DFT results

Crystal & Symmetry & Functional & Remark & Density of electronic states g(E) within roughly 0.2 eV on either side of the Fermi level [states/eV per atom] \\
\hline
Ta3NiSi4 & Pm, monoclinic & DFT-PBE & doubtful: the average over energy may be far from the value at the Fermi level itself, and can even change the other way & 0.437 \\